DFT results

LaCo4Al (P-6m2); DFT-HSE06 (remark: doubtful: the cell isn't fully relaxed); density of states within about 0.4 eV of the Fermi energy: 0.509 states/eV per atom; spin polarization near the Fermi level: -28.72 %; maximum spin magnetic moment on a single atom: 2.195 μB